## hydroxylated anatase TiO2(001), with 4.7 terminal OH per nm², O atom (bonded to O and 3 Ti of the surface) of adsorbed atomic O, coverage 0.78 per nm²
PBEsol ΔSCF on r2SCAN+rVV10 geometries results
remark: the real surface's full reconstruction is left out; a bond of the surface opens; less sure, as electrons probably drifted into a level that the hole pulls down
BE(O 1s) relative to E_vac of the surface prior to adsorption (single-line experimental calibration): 538.45 eV
O 1s core-level shift with respect to the substrate line: 2.76 eV

## bare bixbyite Y2O3(111), surface O atom (bonded to 3 Y, and to C of the adsorbate; 0.3 Å below the adsorbate-free surface's top heavy atom) beside intact adsorbed HCOOH, coverage 0.52 per nm²
r2SCAN ΔSCF on r2SCAN+rVV10 geometries results
remark: its lab check passed, but had no case like this; at best metastable, as a reacted form is lower
BE(O 1s) relative to E_vac of the surface prior to adsorption (single-line experimental calibration): 535.77 eV
O 1s core-level shift with respect to the substrate line: 1.96 eV
initial-state O 1s chemical shift referenced to the substrate signal: 1.02 eV
core-hole screening contribution to the O 1s BE shift relative to the substrate signal: 0.94 eV